Calculated properties

r2SCAN predicts that CsZn₄BiAs₂ (P4/mmm, No. 123) (-1% uniaxial deformation along [001]) has a unit-cell edge length a of 4.275 Å, a lattice parameter c of 11.04 Å, a volumetric mass density of 6.196 g/cm3, a mean nearest-neighbour (NN) spacing of 2.720 Å, a shortest As nearest-neighbour distance of 2.518 Å and a maximum first-shell bond length around arsenic of 2.518 Å.
r2SCAN predicts that Rh3Zn2Sb (P-3m1) (+3% uniaxial strain along [11-20]) has a unit-cell edge length a of 4.337 Å, a lattice parameter c of 5.295 Å, a volumetric mass density of 10.59 g/cm3, a mean nearest-neighbour (NN) spacing of 2.581 Å, a shortest Sb nearest-neighbour distance of 2.628 Å and a maximum first-shell bond length around antimony of 2.681 Å.
HSE06 gives Pb₂SnSSe₂ (I4mm, No. 107) a unit-cell edge length a of 4.284 Å, a lattice parameter c of 18.39 Å, a volumetric mass density of 7.112 g/cm3 and a mean nearest-neighbour (NN) spacing of 2.857 Å.
rVV10 gives WMo₂S₄Te₂ (Cm, No. 8) (-1% uniaxial deformation along [010]) a unit-cell edge length a of 13.44 Å, a unit-cell edge length b of 3.305 Å, a lattice parameter c of 10.29 Å, a volumetric mass density of 6.636 g/cm3, a mean nearest-neighbour (NN) spacing of 2.503 Å and a shortest S nearest-neighbour distance of 2.420 Å.
HSE06 gives HgZn4SeTe4 (Cm) a unit-cell edge length a of 22.58 Å, a unit-cell edge length b of 4.337 Å, a lattice parameter c of 6.124 Å, a volumetric mass density of 6.045 g/cm3, a mean nearest-neighbour (NN) spacing of 2.608 Å and a cell angle beta (conventional cell) of 105.6 °.
r2SCAN predicts that B2 PdCu has a unit-cell edge length a of 2.983 Å, a volumetric mass density of 10.63 g/cm3 and a mean nearest-neighbour (NN) spacing of 2.584 Å. In the lab, it shows a = 2.99 Å (CsCl type).
r2SCAN gives InAlPAs (P3m1) a unit-cell edge length a of 4.085 Å, a lattice parameter c of 6.713 Å, a volumetric mass density of 4.240 g/cm3, a mean nearest-neighbour (NN) spacing of 2.438 Å, a shortest Al nearest-neighbour distance of 2.367 Å and a maximum first-shell bond length around aluminum of 2.486 Å.
r2SCAN gives InN (F-43m) a unit-cell edge length a of 5.004 Å, a volumetric mass density of 6.828 g/cm3, a mean nearest-neighbour (NN) spacing of 2.167 Å and a mean bond length at the N site for 4-fold coordination of 2.167 Å. When it is measured, a = 4.98 Å (cubic, 300 K) and the density is 6.97 g/cm³ (cubic, X-ray).